{"compound": "ordered NbGa1.5Al1.5", "space_group": "P-4m2, No. 115", "system": "zirconium atom occupying a niobium lattice site (ZrNb), site fraction 1/8", "method": "DFT (r2SCAN)", "lattice constant a [Å]": 3.816, "lattice constant c [Å]": 8.632, "mean distance from the doped site to its 12 nearest neighbours [Å]": 2.843, "change in volume per atom [%]": 1.179}
{"compound": "PdPtGe", "space_group": "P31m, No. 157", "system": "neutral missing palladium atom (VPd), 27 atoms per supercell", "method": "MS2", "density of states within about 0.4 eV of the Fermi level [states/eV per atom]": 0.242}
{"compound": "La2AlSi", "space_group": "Pmc21, No. 26", "system": "germanium atom occupying a silicon lattice site (GeSi), site fraction 1/8", "method": "DFT-PBEsol", "density of states within about 0.4 eV of the Fermi level [states/eV per atom]": 0.914}
{"compound": "Y2Sc3(1 1 0) surface", "space_group": "I4/mmm, No. 139", "system": "thickness t = 7.1 Å", "method": "AM05", "work function [eV]": 2.18}
{"compound": "ordered In0.4Al0.6P", "space_group": "I-4m2, No. 119", "system": "sulfur atom occupying a phosphorus lattice site (SP) (next to 4 In), site fraction 1/25", "method": "DFT (r2SCAN)", "computed widest gap near the Fermi level [eV]": 1.829, "computed gap between filled and empty levels [eV]": 0.000}
{"compound": "SrAs2F8", "space_group": "C2/m", "method": "HSE06+D3(BJ)", "computed band gap [eV]": 6.64}
{"compound": "Hf4CuGa", "space_group": "P4/mcc, No. 124", "system": "neutral interstitial boron (B_i), 24-atom supercell, elemental reference states", "method": "PET-MAD-S 1.6 (machine-learned potential)", "formation energy [eV]": 0.30}
{"compound": "SrRu2IrGa4", "space_group": "R-3m", "system": "neutral Sr interstitial, 32-atom cell", "method": "DFT (r2SCAN)", "density of states within about 0.4 eV of the Fermi level [states/eV per atom]": 0.497}